DFT results

HSE06 hybrid DFT predicts that F on O's site in a stack of monoclinic HfO2(010) between TiN(001) electrodes with 7.5 more O per nm² (4.5 Å from the electrode's outer plane at interface 1, in the monoclinic HfO2, at a site bonded to 3 Hf, 9.4×10¹³ per cm²) (remark: one site in one model) has a number of electrons donated to the metal gate by the defect, Bader partitioning of 0.38, a closest-neighbor bond length of the F atom, to Hf of 2.190 angstrom and a charge state of the F atom by Bader charge partitioning of -0.82 e.